[r²SCAN] Be5SSe4 (space group R3m): formation energy = -1.0 eV atom⁻¹